DFT results

formula	space group	theory	result	measured
Y3MgAs3Te	I-43m, #217	DFT-r2SCAN	D_calc 5.30 g/cc; decomposition energy (negative if stable) 61 meV/atom; cohesive energy E_c 4.69 eV per atom	-
Ge3AsTe3	R3m, #160	rev-vdW-DF2	D_calc 6.00 g/cc; decomposition energy (negative if stable) 22 meV/atom	-
CsAu2	Immm, #71	r2SCAN+rVV10	D_calc 8.80 g/cc; decomposition energy (negative if stable) 57 meV/atom; cohesive energy E_c 3.00 eV per atom; N(E_F) 0.20 per eV per atom	-
AlSiAsO5	C2/m	DFT-r2SCAN	D_calc 3.25 g/cc; decomposition energy (negative if stable) 68 meV/atom; cohesive energy E_c 5.67 eV per atom	-
Li13Ni6Ge5O21F3	Cm, #8	DFT-r2SCAN	D_calc 4.82 g/cc; decomposition energy (negative if stable) 26 meV/atom	-
NaSn3P3	Pmc21	DFT-r2SCAN	D_calc 4.15 g/cc; decomposition energy (negative if stable) 3 meV/atom; cohesive energy E_c 3.22 eV per atom	-
CuBe2CoO4	R-3m, #166	r2SCAN+U	D_calc 5.11 g/cc; decomposition energy (negative if stable) 16 meV/atom	-
rosiaite-type calcium metaantimonate	-	DFT-r2SCAN	D_calc 5.23 g/cc; decomposition energy (negative if stable) -79 meV/atom; cohesive energy E_c 4.73 eV per atom	-
MgCu2Sn	P63/mmc, #194	DFT-r2SCAN	D_calc 6.89 g/cc; decomposition energy (negative if stable) 99 meV/atom; cohesive energy E_c 3.24 eV per atom; N(E_F) 0.20 per eV per atom	-
NaIn2S3	Immm, #71	r2SCAN+rVV10	D_calc 4.64 g/cc; decomposition energy (negative if stable) 66 meV/atom; cohesive energy E_c 3.53 eV per atom; N(E_F) 0.17 per eV per atom	-
Nb3Tc4Ga2	I4/mmm, #139	DFT-r2SCAN	D_calc 9.68 g/cc; cohesive energy E_c 5.84 eV per atom; N(E_F) 0.917 per eV per atom	-
Cr4Ti5SiO18	P-1, #2	r2SCAN+U	D_calc 4.53 g/cc	-
La3BiO3	C2/c, #15	DFT-r2SCAN	D_calc 6.44 g/cc; decomposition energy (negative if stable) -44 meV/atom; cohesive energy E_c 6.29 eV per atom; N(E_F) 0.15 per eV per atom	-
BaSiO3	P212121	DFT-r2SCAN	D_calc 4.41 g/cc; decomposition energy (negative if stable) 15 meV/atom; cohesive energy E_c 6.27 eV per atom	density 4.399 g/cm³ (orthorhombic, 298 K)
Ti3V2O9	C2/c, #15	r2SCAN+U	D_calc 4.45 g/cc; decomposition energy (negative if stable) 14 meV/atom	density 4.48 g/cm³ (schreyerite)
gold oxychloride	R-3, #148	DFT-r2SCAN	D_calc 7.08 g/cc; decomposition energy (negative if stable) -29 meV/atom; cohesive energy E_c 2.81 eV per atom	-
Ho2Ni3Si5	Ibam, #72	DFT-r2SCAN	D_calc 7.31 g/cc; decomposition energy (negative if stable) -17 meV/atom; N(E_F) 0.24 per eV per atom	-
LiAu5Si	P4/mmm, #123	DFT-r2SCAN	D_calc 14.24 g/cc; decomposition energy (negative if stable) 11 meV/atom; cohesive energy E_c 3.55 eV per atom; N(E_F) 0.28 per eV per atom	-
Cr3S4-type tricobalt tetraselenide	-	DFT (LDA)	D_calc 7.86 g/cc; decomposition energy (negative if stable) 27 meV/atom; N(E_F) 0.79 per eV per atom	Co3Se4 (bornhardtite, Fd-3m): density 6.17 g/cm³
NaTl2LaS3	P21/m, #11	r2SCAN+rVV10	D_calc 5.60 g/cc; cohesive energy E_c 4.13 eV per atom	-
La3In2Ga3O12	Ia-3d, #230	DFT-r2SCAN	D_calc 6.39 g/cc; decomposition energy (negative if stable) -23 meV/atom; cohesive energy E_c 5.67 eV per atom	-
YInN2	P3m1, #156	DFT-r2SCAN	D_calc 6.27 g/cc; decomposition energy (negative if stable) 103 meV/atom; cohesive energy E_c 4.95 eV per atom	-
Sn5Sb2	R-3m, #166	rev-vdW-DF2	D_calc 6.76 g/cc; N(E_F) 0.509 per eV per atom	-
Fe4CoGa2	R-3m, #166	DFT-r2SCAN	D_calc 8.26 g/cc; decomposition energy (negative if stable) 64 meV/atom; cohesive energy E_c 4.25 eV per atom; N(E_F) 0.61 per eV per atom	-
LuYGaSbO7	P4122, #91	DFT-r2SCAN	D_calc 7.23 g/cc; decomposition energy (negative if stable) -4 meV/atom; cohesive energy E_c 5.88 eV per atom	-
Li2Zn3O4	I-43m, #217	DFT-r2SCAN	D_calc 4.73 g/cc; decomposition energy (negative if stable) 19 meV/atom; cohesive energy E_c 3.85 eV per atom	-
Cs2RbFeF6	Fm-3m, #225	r2SCAN+U	D_calc 4.40 g/cc; decomposition energy (negative if stable) -27 meV/atom	-
Ca3Hg3Sb4	P21/m	DFT-r2SCAN	D_calc 6.80 g/cc; decomposition energy (negative if stable) 46 meV/atom; cohesive energy E_c 2.40 eV per atom; N(E_F) 0.04 per eV per atom	-
NdHf3S6	C2/m, #12	r2SCAN+rVV10	D_calc 6.54 g/cc; decomposition energy (negative if stable) 37 meV/atom; N(E_F) 0.41 per eV per atom	-
TiMnPt2Si2	Pmn21, #31	DFT-r2SCAN	D_calc 10.32 g/cc; decomposition energy (negative if stable) 29 meV/atom; cohesive energy E_c 5.61 eV per atom; N(E_F) 0.50 per eV per atom	-
SrGe3Si4	P-3m1, #164	DFT-r2SCAN	D_calc 3.86 g/cc; cohesive energy E_c 4.18 eV per atom; N(E_F) 0.014 per eV per atom	-
sodium antimonite	Cc, #9	r2SCAN+rVV10	D_calc 4.83 g/cc; decomposition energy (negative if stable) 52 meV/atom; cohesive energy E_c 4.02 eV per atom	-